Na2CaPd2O6 (C2/m, #12); DFT-r2SCAN; E_f: -1.4 eV/atom
SrRhGa3 (I4mm, #107); DFT-r2SCAN; free-carrier plasma frequency: 5.41 eV; square root of the mean-square Fermi velocity: 6.49 ×10⁵ m/s; product of resistivity and mean free path: 11.7 ×10⁻¹⁶ Ω m²; ωp,min: 4.60 eV; maximum plasma frequency: 5.78 eV; ρλ product along the best axis: 10.2 ×10⁻¹⁶ Ω m²